the aqueous cleavage of the Ge-O bond of Ge(OH)3-OH by water, 3 further explicit waters, in pure water, associative path by ωB97M-V/SMD//B3LYP-D4 (remark: this method missed its lab check; the change with temperature is unreliable) -> Gibbs energy barrier at 80 °C (largest rise from the reactants or any minimum reached first) 72.1 kJ/mol, log10 of the Eyring rate per bond in s⁻¹ (80 °C, in pure water) 2.2, Gibbs energy barrier at 160 °C (largest rise from the reactants or any minimum reached first) 88.2 kJ/mol, log10 of the Eyring rate per bond in s⁻¹ (160 °C, in pure water) 2.3
aqueous cleavage of the Si-Si bond of Si(OH)F-Si on an edge of a ten-atom cage cut from silicon and capped with H, as on a (100) face (a cluster model of silicon) by acid hydrolysis with H3O⁺, associative pathway, 3 additional explicit waters, etchant concentration 1 mol/L by ωB97M-V/SMD//B3LYP-D4 (remark: this method missed its lab check; the change with temperature is unreliable; probably too high, as the hydronium must stay beside the bond) -> Gibbs energy barrier at 80 °C (largest rise from the reactants or any minimum reached first) 131.3 kJ/mol, log10 of the Eyring rate per bond in s⁻¹ (80 °C, 1 mol/L of etchant) -6.5, Gibbs energy barrier at 160 °C (largest rise from the reactants or any minimum reached first) 149.0 kJ/mol, log10 of the Eyring rate per bond in s⁻¹ (160 °C, 1 mol/L of etchant) -5.0
Si-Si cleavage by OH⁻(aq) in silicon modeled as the SiF3-SiF3 cluster, associative pathway, 3 additional explicit waters, etchant concentration 1 mol/L by ωB97M-V/SMD//B3LYP-D4 (remark: this method missed its lab check; the change with temperature is unreliable) -> Gibbs energy barrier at 80 °C (largest rise from the reactants or any minimum reached first) 45.6 kJ/mol, log10 of the Eyring rate per bond in s⁻¹ (80 °C, 1 mol/L of etchant) 6.1
HF2⁻ attack on the Si-O bond of the SiF3-OAl(OH)3⁻ cluster, a model of Al silicate, in water, associative pathway, 3 additional explicit waters, etchant concentration 1 mol/L by ωB97M-V/SMD//B3LYP-D4 (remark: this method missed its lab check; the change with temperature is unreliable; continuum solvation is poor at so high a charge; another path, with a much lower barrier, may be taken instead; the metal has fewer neighbors than in many solids, so may react far more easily than its film; the metal may hold too few waters; forms with a further bridge, which can be much lower, were left out) -> Gibbs energy barrier at 80 °C (largest rise from the reactants or any minimum reached first) 47.9 kJ/mol, log10 of the Eyring rate per bond in s⁻¹ (80 °C, 1 mol/L of etchant) 5.8